Simulation summary

DFT-PBE gives trigonal ordered ZnS<sub>0.25</sub>Se<sub>0.25</sub>Te<sub>0.5</sub> [P3m1, No. 156] a θ$_{D}$ from the mean sound velocity of 244.4 K.